DFT results

formula & space group & system & method & remark & result \\
\hline
SiGe:Be (F-43m, [Be] = 1.5×10²¹ cm⁻³, 6.25% of the Ge sublattice) & - & chemically ordered alloy, periodic neutral impurities, r2SCAN lattice of the undoped host, spin-orbit coupling neglected & DFT (r2SCAN) & not checked against measurements & energy of the conduction valley at L relative to the band edge (undoped host) 0.421 eV; change on doping in the energy of the conduction valley at L relative to the band edge 0.042 eV \\
MgZnO2 & Pmc21 & Hf on Mg's site, an ordered alloy & DD-RSH-CAM & this charge state isn't settled & distance from the Hf atom to its nearest neighbour, O (charge +2) 1.95 Å; displacement of the Hf atom from the lattice site (charge +2) 0.08 Å \\
m-hafnium oxide & - & Zr–S complex (Zr_Hf–S_O), charge -1, spin 1/2, on the O site with 3 Hf at a mean 2.08 Å, about C1 symmetry, nucleus: Zr with 6 O at 2.18 to 2.28 Å and 1 S at 2.40 Å, part of the defect and with the most spin & hybrid DFT (HSE06) & hardly checked against measurements for such a metal; much of the isotropic part may be the PAW potential's error; the isotropic part is numerically unsure by about 3 MHz; the orbital term is left out, and may be large; the isotropic part lacks core polarization & isotropic ⁹¹Zr hyperfine coupling a 82.7 MHz \\
monoclinic HfO₂(001)/amorphous SiO₂ stack & - & Hf atom (bonded to 6 O at 2.06 to 2.33 Å and 1 Si at 2.86 Å; 2.0 Å from the defect's centre; 0.9 Å into the monoclinic HfO2 from the interface) at an O vacancy (charge -1; spin moment 1 μB; 0.6 Å into the amorphous SiO2 from the interface) in a stack & hybrid DFT (HSE06) & one small model of the interface & intrinsic-atomic-orbital (IAO) charge of Hf (ground state) 1.25 e \\